{"compound": "FePO4", "space_group": "Cmcm", "method": "r2SCAN", "mean linear thermal expansion coefficient at 300 K within the full quasi-harmonic approximation (r2SCAN) [ppm/K]": 9.4, "fraction of the positive contribution to thermal expansion canceled by modes with negative Grüneisen parameters at 300 K (r2SCAN) [%]": 0.00}
{"compound": "PbMg7Sc16O32", "space_group": "P-43m, no. 215", "method": "r2SCAN", "mean linear thermal expansion coefficient at 300 K within the full quasi-harmonic approximation (r2SCAN) [ppm/K]": 7.0, "fraction of the positive contribution to thermal expansion canceled by modes with negative Grüneisen parameters at 300 K (r2SCAN) [%]": 3}
{"compound": "Bi2Mg4O9", "space_group": "P-3c1, no. 165", "method": "r2SCAN", "mean linear thermal expansion coefficient at 300 K within the full quasi-harmonic approximation (r2SCAN) [ppm/K]": 8.7, "fraction of the positive contribution to thermal expansion canceled by modes with negative Grüneisen parameters at 300 K (r2SCAN) [%]": 0.00}
{"compound": "ScHf2N3", "space_group": "P-3m1, no. 164", "method": "r2SCAN", "mean linear thermal expansion coefficient at 300 K within the full quasi-harmonic approximation (r2SCAN) [ppm/K]": 6.9, "fraction of the positive contribution to thermal expansion canceled by modes with negative Grüneisen parameters at 300 K (r2SCAN) [%]": 0.00}
{"compound": "Hf2Se", "space_group": "P63/mmc, no. 194", "method": "r2SCAN", "mean linear thermal expansion coefficient at 300 K within the full quasi-harmonic approximation (r2SCAN) [ppm/K]": 7.7, "fraction of the positive contribution to thermal expansion canceled by modes with negative Grüneisen parameters at 300 K (r2SCAN) [%]": 0.00}
{"compound": "Zr3AlN", "space_group": "Cmcm", "method": "r2SCAN", "mean linear thermal expansion coefficient at 300 K within the full quasi-harmonic approximation (r2SCAN) [ppm/K]": 6.7, "fraction of the positive contribution to thermal expansion canceled by modes with negative Grüneisen parameters at 300 K (r2SCAN) [%]": 0.00}
{"compound": "YNiSi3", "space_group": "Cmmm, no. 65", "method": "r2SCAN", "mean linear thermal expansion coefficient at 300 K within the full quasi-harmonic approximation (r2SCAN) [ppm/K]": 9.7, "fraction of the positive contribution to thermal expansion canceled by modes with negative Grüneisen parameters at 300 K (r2SCAN) [%]": 0.00}
{"compound": "Lu2MgS4 thiospinel", "method": "r2SCAN+rVV10", "mean linear thermal expansion coefficient at 300 K within the full quasi-harmonic approximation (r2SCAN) [ppm/K]": 6.7, "fraction of the positive contribution to thermal expansion canceled by modes with negative Grüneisen parameters at 300 K (r2SCAN) [%]": 12}